DFT results

Within DFT-r2SCAN, MgSrBaTeO6 (space group F-43m, no. 216) is found to have a heat of formation of -2.55 eV atom⁻¹.
Within DFT-PBEsol, Tl6Au4Rb (space group P-6m2, no. 187) is found to have a heat of formation of -0.10 eV atom⁻¹.
Within DFT-PBEsol, Ge7C (space group P3m1) is found to have a heat of formation of 0.35 eV atom⁻¹.
Cs2Cd2I3Br3 (space group R-3m) was studied in DFT (LDA), where its heat of formation equals -1.38 eV atom⁻¹.
NbScCS (space group R3m, no. 160) was studied in DFT-PBEsol, where its heat of formation equals -1.17 eV atom⁻¹.
Within DFT-PBEsol, NbBiAs2I2 (space group Imm2, no. 44) is found to have a heat of formation of -0.21 eV atom⁻¹.
Al2Ni2Co (space group I4/mmm, no. 139) was studied in DFT-PBE, where its heat of formation equals -0.51 eV atom⁻¹.
ordered Hg0.5Zn0.5Se (space group P2, no. 3) was studied in DFT-PBEsol, where its heat of formation equals -0.31 eV atom⁻¹.
RuBiO3 (space group P4mm, no. 99) was studied in DFT (LDA), where its heat of formation equals -1.16 eV atom⁻¹.
Within DFT-PBE, ordered Ta0.5Nb0.5N (space group P-6m2, no. 187) is found to have a heat of formation of -1.11 eV atom⁻¹.
ordered Cd0.5Zn0.5Te (space group P3m1, no. 156) was studied in r²SCAN+D3(BJ) (remark: doubtful: it includes the strain energy of another functional's geometry), where its heat of formation equals -0.50 eV atom⁻¹.
Within DFT-PBE, RbK3SeTe4 (space group Imm2, no. 44) is found to have a heat of formation of -0.60 eV atom⁻¹.
Within DFT-PBE, Ga3As2Sb (space group Pm, no. 6) is found to have a heat of formation of -0.26 eV atom⁻¹.
ordered Sc0.75In0.25N (space group Pmmm, no. 47) was studied in r²SCAN+rVV10, where its heat of formation equals -1.68 eV atom⁻¹.
RuCo2Si6 (space group P-3m1, no. 164) was studied in DFT-PBEsol (remark: doubtful: it includes the strain energy of another functional's geometry), where its heat of formation equals -0.48 eV atom⁻¹.
Within PET-OMat-S (machine-learned potential), InSc4YN6 (space group Cm, no. 8) is found to have a heat of formation of -1.53 eV atom⁻¹.